DFT results

DFT (PBEsol) run on (0001)-oriented α-quartz beryllium fluoride surface (space group P3₁21), 12.2 Å film finished: surface energy = 0.88 J/m2
PET-OMat-S (machine-learned potential) run on (100)-oriented Ga₂AlAsSb₂ surface (space group Imm2), 8.6 Å film finished: surface energy = 0.50 J/m2